InGaZnO₄ (space group P2/m, monoclinic), Sb_Ga center, with its cations ordered, net spin 1 μB at charge +1 and 0 μB at charge 0; DD-r2SCAN (remark: one charge is never the lowest (negative U)); (0/+1) level relative to the valence band maximum: 3.15 eV; (0/+1) level's depth below the conduction band minimum: 0.94 eV
zinc-blende SiGe (space group F-43m), B on Ge's site next to a vacancy of Si, an ordered alloy, in its lowest form at each charge; r²SCAN (remark: not checked against measurements); (0/+1) level relative to the valence band maximum: 0.01 eV; pressure derivative of the (+1/0) level position above the valence-band maximum: -20 meV/GPa; pressure coefficient of EC − ε(+1/0): 2 meV/GPa
rutile TiO₂, Pb_Ti center; HSE (remark: spin-orbit coupling matters here, and is left out; the host's gap is unsure); (-2/0) level relative to the valence band maximum: 2.71 eV; (-2/0) level's depth below the conduction band minimum: 0.70 eV
rutile SnO₂, Wᵢ center; HSE (remark: a lower state may be missing; spin-orbit coupling matters here, and is left out; less sure for a partly filled d or f shell; an unsure finite-size correction; a charge may not be stable; the host's gap may be too narrow; the guest may have taken a host atom's site; this method missed its lab check); (+5/+6) level relative to the valence band maximum: 1.12 eV; (+5/+6) level's depth below the conduction band minimum: 1.74 eV
InP, V_In center, net spin 2 μB at charge -1 and 1 μB at charge -2; HSE (remark: the same atoms are lower as another defect; the spin is unsure); (-2/-1) level relative to the valence band maximum: 0.68 eV; (-2/-1) level's depth below the conduction band minimum: 0.67 eV
ferroelectric LiNbO₃, La_Nb center; DD-RSH-CAM (remark: less sure for a partly filled d or f shell); (+2/+4) level relative to the valence band maximum: 1.95 eV; (+2/+4) level's depth below the conduction band minimum: 4.34 eV; (-2/+2) level relative to the valence band maximum: 2.47 eV; (-2/+2) level's depth below the conduction band minimum: 3.82 eV
rhombohedral YOF (space group R-3m), Ru on Y's site; r2SCAN with HSE06 band edges (remark: less sure for a partly filled d or f shell; the host's gap may be too narrow); (-1/0) level relative to the valence band maximum: 3.60 eV; (-1/0) level's depth below the conduction band minimum: 3.04 eV; (-2/-1) level relative to the valence band maximum: 4.51 eV; (-2/-1) level's depth below the conduction band minimum: 2.12 eV; (-3/-2) level relative to the valence band maximum: 5.31 eV; (-3/-2) level's depth below the conduction band minimum: 1.33 eV
polar orthorhombic ZrO₂, Se_O center, on the 4a site with 3 Zr + 1 O neighbours at a mean 2.23 Å; r2SCAN with HSE06 band edges (remark: an unsure finite-size correction; the host's gap may be too narrow); (+2/+4) level relative to the valence band maximum: 1.38 eV; (+2/+4) level's depth below the conduction band minimum: 4.12 eV
Pb atom dissolved interstitially in amorphous SiO₂, mean over cells' lowest sites; DD-PBE0 on r2SCAN geometries (remark: not checked against measurements; a learned potential made the glass); (+1/+2) level relative to the valence band maximum: 5.17 eV; (0/+1) level relative to the valence band maximum: 6.79 eV
a vacancy of Se in free-standing monolayer WSe2 (2H) under 2% biaxial tension; HSE (remark: such values missed their lab check); (-1/0) level relative to the valence band maximum: 1.62 eV; (-1/0) level's depth below the conduction band minimum: 0.17 eV; position of the 0/-1 defect transition level relative to E_vac: -3.94 eV
one N atom replacing one O atom in amorphous Ga-Zn oxide (Ga:Zn atomic ratio 1:1), at an O site originally bonded to Ga at 1.80 Å, Zn at 1.85 Å, Zn at 1.96 Å; HSE (remark: a learned potential made the glass; not checked against measurements, and a related check on crystals missed; one site in one model); (-1/+1) level relative to the valence band maximum: 1.83 eV
low quartz (SiO₂), Zn_Si center, in its lowest form at each charge; r²SCAN (remark: not checked against measurements); (-2/-1) level relative to the valence band maximum: 2.82 eV; pressure derivative of the (-1/-2) level position above the valence-band maximum: -1 meV/GPa; pressure coefficient of EC − ε(-1/-2): 94 meV/GPa
beta-Ga₂O₃, Te_O center, on the O site with 3 Ga neighbours at a mean 1.91 Å, net spin 1 μB at charge +5 and 0 μB at charge +4; HSE (remark: it has rearranged away from the named sites; one charge is never the lowest (negative U); the same atoms are lower as another defect; an unsure charge correction); (+4/+5) level relative to the valence band maximum: 1.08 eV; (+4/+5) level's depth below the conduction band minimum: 3.13 eV
β-Si3N4 (space group P63/m), Hg on Si's site, net spin 1 μB at charge -3 and 0 μB at charge -4; HISS (remark: it has rearranged away from the named sites; one charge is never the lowest (negative U); an unsure charge correction; this method missed its lab check); (-4/-3) level relative to the valence band maximum: 5.55 eV; (-4/-3) level's depth below the conduction band minimum: 1.07 eV
3C-SiC (space group F-43m), N on C's site next to interstitial H, in its lowest form at each charge; r²SCAN (remark: the pair may not be bound; not checked against measurements); (0/+2) level relative to the valence band maximum: 0.76 eV; pressure derivative of the (+2/0) level position above the valence-band maximum: -1 meV/GPa; pressure coefficient of EC − ε(+2/0): -2 meV/GPa
interstitial O in amorphous In-Ga-Zn oxide (In:Ga:Zn = 2:1:2), at a site where it rests at charge 0 as a peroxide ion, with O bonded to Ga at 1.98 Å, In at 2.24 Å, and O bonded to Zn at 1.95 Å, Zn at 1.99 Å; HSE06 (relaxed in HSE06) (remark: a learned potential made the glass; not checked against measurements, and a related check on crystals missed; one site in one model); (-2/0) level relative to the valence band maximum: 1.39 eV
O at the S site of a free-standing 2H-phase Janus MoSSe monolayer; dielectric-dependent range-separated hybrid r2SCAN (remark: depends on the cell's size; a charge is only barely stable; such values missed their lab check); (0/+1) level relative to the valence band maximum: 0.07 eV; (0/+1) level's depth below the conduction band minimum: 2.53 eV; position of the +1/0 defect transition level relative to E_vac: -6.27 eV
interstitial Ni inside the layer of free-standing monolayer GaSe; r2SCAN+rVV10 (remark: such values missed their lab check); (0/+1) level relative to the valence band maximum: 0.56 eV; (0/+1) level's depth below the conduction band minimum: 2.03 eV; position of the +1/0 defect transition level relative to E_vac: -5.52 eV; (-1/0) level relative to the valence band maximum: 2.64 eV; (-1/0) level's depth below the conduction band minimum: -0.05 eV; position of the 0/-1 defect transition level relative to E_vac: -3.44 eV
ordered Ge₀.₂₅Si₀.₇₅ (space group P-4m2, tetragonal), Cᵢ center, an ordered alloy; DD-RSH-CAM (remark: a lower state may be missing; a charge may not be stable; this method missed its lab check); (-1/0) level relative to the valence band maximum: 0.86 eV; (-1/0) level's depth below the conduction band minimum: 0.03 eV
α-Al₂O₃, P_Al center, in its lowest form at each charge; r²SCAN (remark: not checked against measurements); (-1/0) level relative to the valence band maximum: 5.19 eV; pressure derivative of the (0/-1) level position above the valence-band maximum: 19 meV/GPa; pressure coefficient of EC − ε(0/-1): 30 meV/GPa
O_Se substitutional impurity in free-standing monolayer SnSe with a puckered honeycomb lattice; rev-vdW-DF2 (remark: an unsure charge correction; such values missed their lab check); (0/+2) level relative to the valence band maximum: -0.50 eV; (0/+2) level's depth below the conduction band minimum: 1.51 eV; position of the +2/0 defect transition level relative to E_vac: -5.03 eV
cubic In₂O₃, S_O center; HSE (remark: the host's gap may be too narrow); (+2/+4) level relative to the valence band maximum: 1.15 eV; (+2/+4) level's depth below the conduction band minimum: 1.45 eV; (0/+2) level relative to the valence band maximum: 1.54 eV; (0/+2) level's depth below the conduction band minimum: 1.06 eV
InAs, Znᵢ center; r2SCAN+rVV10 with HSE06 band edges + a hydrogenic model with r2SCAN's band mass (remark: a lower state may be missing; spin-orbit coupling matters here, and is left out; this method missed its lab check); (+1/+2) level relative to the valence band maximum: 0.41 eV; (+1/+2) level's depth below the conduction band minimum: 0.01 eV; (0/+1) level relative to the valence band maximum: 0.42 eV; (0/+1) level's depth below the conduction band minimum: 0.00 eV
cubic SrTiO₃, B_O center; HSE06 + a hydrogenic model with r2SCAN's band mass (remark: the host's gap is unsure); (+3/+4) level relative to the valence band maximum: 3.31 eV; (+3/+4) level's depth below the conduction band minimum: 0.02 eV; (+2/+3) level relative to the valence band maximum: 3.33 eV; (+2/+3) level's depth below the conduction band minimum: 0.00 eV; (+1/+2) level relative to the valence band maximum: 3.33 eV; (+1/+2) level's depth below the conduction band minimum: 0.00 eV